Compound & Case & Theory & Remark & Soft TO mode frequency for E ∥ a [cm⁻¹] & Soft phonon frequency for polarization along b [cm⁻¹] & Soft-mode wavenumber along c [cm⁻¹] & Soft-mode fraction of the ionic dielectric constant along a & Relative weight of the soft mode in the phonon part of the permittivity (E ∥ b) & Soft-mode fraction of the ionic dielectric constant along c \\
\hline
perovskite cell of 4 SrTiO3 units with 1 of its strontium atoms replaced by barium & (111) film at -2% biaxial strain, space group Pm, pseudocubic axes a ≤ b ≤ c & PBEsol & the same calculation in r2SCAN+rVV10 missed its lab check; functionals disagree on how polar it is; for one orientation of the dopants; the cell is polar, so this may be a frozen ferroelectric's response; r2SCAN+rVV10 missed a lab check of how strain shifts anatase's soft mode; omits the quantum motion that keeps real SrTiO3 non-polar & 91 & 105 & 105 & 0.53 & 0.22 & 0.22 \\
rutile TiO2/HfO2 (001) superlattice & 1 and 1 cation planes in turn, stress-free, space group Cmm2, the ideal rutile cell's axes a ≤ b & PBEsol & the same calculation in r2SCAN+rVV10 missed its lab check; the cell is polar, so this may be a frozen ferroelectric's response; its symmetry isn't settled; undoped rutile TiO2 comes out much too soft & 184 & 184 & 302 & 0.42 & 0.42 & 0.92 \\
perovskite SrTiO3/BaTiO3 (111) superlattice & 3 and 1 cation planes in turn, stress-free, space group Cm, pseudocubic axes a ≤ b ≤ c & r²SCAN+rVV10 & this method missed its lab check; the cell is polar, so this may be a frozen ferroelectric's response; omits the quantum motion that keeps real SrTiO3 non-polar & 88 & 88 & 100 & 0.71 & 0.26 & 0.50 \\
Al-substituted rutile TiO2 (8-f.u. supercell, 2 Al_Ti, 1 oxygen vacancy) & (100) epilayer commensurately strained on RuO2, most stable atomic arrangement identified, sp. gr. P1, crystallographic axes of ideal rutile & PBEsol & the same calculation in r2SCAN+rVV10 missed its lab check; functionals give different space groups; the cell is polar, so this may be a frozen ferroelectric's response; r2SCAN+rVV10 missed a lab check of how strain shifts anatase's soft mode; undoped rutile TiO2 comes out much too soft & 248 & 248 & 133 & 0.17 & 0.17 & 0.15 \\
rutile TiO2 supercell (8 formula units) with 2 La substituting for Ti and 2 Cl for O & lowest in energy of the arrangements tried, relaxed to σij = 0, P1 space group, indexed on the ideal rutile cell with a ≤ b & PBEsol & the same calculation in r2SCAN+rVV10 missed its lab check; the rutile cell is probably only metastable; the rutile cell is partly reconstructed; undoped rutile TiO2 comes out much too soft & 122 & 122 & 139 & 0.15 & 0.16 & 0.11 \\
perovskite-phase SrTiO3 with 1 zinc and 2 niobium co-substituted for titanium in every 4 formula units & stress-free P1 cell, most stable ordering found, pseudocubic frame with a ≤ b ≤ c & PBEsol & the same calculation in r2SCAN+rVV10 missed its lab check; the cell is polar, so this may be a frozen ferroelectric's response; omits the quantum motion that keeps real SrTiO3 non-polar & 73 & 60 & 189 & 0.39 & 0.20 & 0.27 \\
Lu-substituted rutile TiO2 (8-f.u. supercell, 2 Lu_Ti, 1 oxygen vacancy) & lowest-energy atomic arrangement found, Imm2 after optimization at zero stress, referred to ideal rutile axes a ≤ b & LDA & the same calculation in r2SCAN+rVV10 missed its lab check; undoped rutile TiO2 comes out much too soft & 222 & 222 & 132 & 0.13 & 0.13 & 0.10 \\
Al-substituted CaTiO3 perovskite (2 Al replacing Ti, 1 O vacancy, 8-f.u. cell) & stress-free P1 cell, most stable ordering found, pseudocubic frame with a ≤ b ≤ c & PBEsol & the same calculation in r2SCAN+rVV10 missed its lab check; the cell is polar, so this may be a frozen ferroelectric's response & 123 & 133 & 52 & 0.16 & 0.12 & 0.39 \\
perovskite cell of 8 SrZrO3 units with 6 of its strontium atoms replaced by calcium & single SQS realization in space group P21/m, no external stress, a ≤ b ≤ c in the pseudocubic frame & r²SCAN+rVV10 & this method missed its lab check & 100 & 109 & 194 & 0.48 & 0.14 & 0.14 \\
coherent periodic TiO2/ZrO2 multilayer in the anatase structure with (001)-oriented layers & 1 and 1 cation planes in turn, stress-free, space group C2, the ideal anatase cell's axes a ≤ b & r²SCAN+rVV10 & this method missed its lab check; the cell is polar, so this may be a frozen ferroelectric's response & 112 & 112 & 112 & 0.49 & 0.49 & 0.43 \\
anatase cell of 8 TiO2 units with 1 of its titanium atoms replaced by carbon & stress-free, space group P1, the ideal anatase cell's axes a ≤ b & r²SCAN+rVV10 & this method missed its lab check; the cell is polar, so this may be a frozen ferroelectric's response & 242 & 136 & 284 & 0.11 & 0.14 & 0.23 \\
perovskite CaTiO3 with 3 Ca replaced by La and 3 Ti by Al in a supercell of 8 formula units & single SQS, zero stress, space group P1, pseudocubic axes with a ≤ b ≤ c & PBEsol & the same calculation in r2SCAN+rVV10 missed its lab check; the perovskite cell's tilts and polarity may come from its cation order; the cell is polar, so this may be a frozen ferroelectric's response & 112 & 156 & 143 & 0.24 & 0.20 & 0.11 \\
perovskite SrTiO3/LaAlO3 (110) superlattice & 1 and 1 cation planes in turn, stress-free, space group Pmma, pseudocubic axes a ≤ b & r²SCAN+rVV10 & this method missed its lab check; omits the quantum motion that keeps real SrTiO3 non-polar & 108 & 108 & 157 & 0.27 & 0.27 & 0.58 \\
Ca-substituted SrTiO3 perovskite (1 Ca replacing Ti, 1 O vacancy, 4-f.u. cell) & minimum-energy configuration among those sampled, fully optimized, Cm symmetry, a ≤ b ≤ c in pseudocubic notation & LDA & the same calculation in r2SCAN+rVV10 missed its lab check; the perovskite cell is partly reconstructed; the cell is polar, so this may be a frozen ferroelectric's response; omits the quantum motion that keeps real SrTiO3 non-polar & 149 & 128 & 196 & 0.15 & 0.22 & 0.11 \\
Mg-substituted rutile TiO2 (8-f.u. supercell, 1 Mg_Ti, 1 oxygen vacancy) & (101) epilayer commensurately strained on SnO2, most stable atomic arrangement identified, sp. gr. P1, crystallographic axes of ideal rutile & r²SCAN+rVV10 & this method missed its lab check; for one orientation of the dopants; the cell is polar, so this may be a frozen ferroelectric's response; r2SCAN+rVV10 missed a lab check of how strain shifts anatase's soft mode; undoped rutile TiO2 comes out much too soft & 79 & 91 & 79 & 0.30 & 0.12 & 0.59 \\
anatase cell of 8 TiO2 units with 1 of its titanium atoms replaced by silicon & (101) film at -2% biaxial strain, space group Cm, the ideal anatase cell's axes & r²SCAN+rVV10 & this method missed its lab check; r2SCAN+rVV10 missed a lab check of how strain shifts anatase's soft mode & 171 & 292 & 376 & 0.13 & 0.26 & 0.23 \\
anatase cell of 8 TiO2 units with 4 of its titanium atoms replaced by tin & one SQS realization, zero-stress geometry, s.g. P2221, axes in the parent anatase setting with a ≤ b & r²SCAN+rVV10 & this method missed its lab check & 44 & 44 & 315 & 0.23 & 0.23 & 0.13 \\
anatase TiO2 supercell of 8 formula units with 1 Y and 1 P substituting for Ti & lowest-energy configuration found, zero stress, space group Cm, ideal anatase axes with a ≤ b & LDA & the same calculation in r2SCAN+rVV10 missed its lab check; the anatase cell is partly reconstructed & 55 & 64 & 186 & 0.11 & 0.19 & 0.23 \\
Ca-substituted SrHfO3 perovskite (1 Ca replacing Hf, 1 O vacancy, 8-f.u. cell) & stress-free P1 cell, most stable ordering found, pseudocubic frame with a ≤ b ≤ c & LDA & the same calculation in r2SCAN+rVV10 missed its lab check; the cell is polar, so this may be a frozen ferroelectric's response & 40 & 52 & 199 & 0.28 & 0.08 & 0.17 \\
anatase TiO2 supercell of 8 formula units with 1 Be and 2 Ta substituting for Ti & most stable of the configurations tested, unstressed, P1 space group, axes in the ideal anatase setting with a ≤ b & r²SCAN+rVV10 & this method missed its lab check; the cell is polar, so this may be a frozen ferroelectric's response & 218 & 254 & 256 & 0.19 & 0.35 & 0.12 \\
perovskite SrTiO3 with 2 In for Ti and 1 O vacancy in 8 formula units & lowest arrangement found, stress-free, space group P1, pseudocubic axes a ≤ b ≤ c & LDA & the same calculation in r2SCAN+rVV10 missed its lab check; the cell is polar, so this may be a frozen ferroelectric's response; omits the quantum motion that keeps real SrTiO3 non-polar & 163 & 44 & 44 & 0.14 & 0.17 & 0.14 \\
anatase TiO2 supercell of 8 formula units with 1 La substituting for Ti and 1 F for O & lowest-energy configuration found, zero stress, space group Cm, ideal anatase axes with a ≤ b & LDA & the same calculation in r2SCAN+rVV10 missed its lab check; functionals give different space groups; the cell is polar, so this may be a frozen ferroelectric's response & 269 & 42 & 340 & 0.35 & 0.16 & 0.13 \\
rutile TiO2 supercell (8 formula units) containing 2 interstitial Li plus 2 Y substituting for Ti & lowest arrangement found, stress-free, space group Ima2, the ideal rutile cell's axes a ≤ b & r²SCAN+rVV10 & this method missed its lab check; functionals disagree on how polar it is; the cell is polar, so this may be a frozen ferroelectric's response; undoped rutile TiO2 comes out much too soft & 99 & 99 & 115 & 0.10 & 0.10 & 0.38 \\
defective SrTiO3 (perovskite, 8 f.u. cell, 1 Ti vacancy + 2 O vacancies) & stress-free P1 cell, most stable ordering found, pseudocubic frame with a ≤ b ≤ c & LDA & the same calculation in r2SCAN+rVV10 missed its lab check; the cell is polar, so this may be a frozen ferroelectric's response; omits the quantum motion that keeps real SrTiO3 non-polar & 88 & 56 & 41 & 0.41 & 0.20 & 0.23 \\